GaAs, antisite Ga on the As sublattice complexed with an As monovacancy, charge 0, spin 1/2, about C1 symmetry, nucleus: As with 4 Ga at 2.45 to 2.50 Å, 4.12 Å from the atom with the most spin / PBEsol on HSE06 geometries (remark: the isotropic part lacks core polarization; in a test radical the isotropic part was over 25% off the all-electron value) / ⁷⁵As isotropic hfcc: 51.0 MHz / ⁷⁵As dipolar hyperfine coupling A_dip (A∥ = A_iso + 2A_dip): 21.4 MHz